Compound  Case  Theory  Remark  Segregation energy relative to a substitutional site in bulk NiAl (negative = favorable segregation) [eV]
Al-site Mn at the [1-10] symmetric tilt Σ3 (111) grain boundary in CsCl-type NiAl  substitutional at an Al site 1.8 Å from the GB plane, one solute per 0.57 nm²  r2SCAN  not checked against measurements  -0.04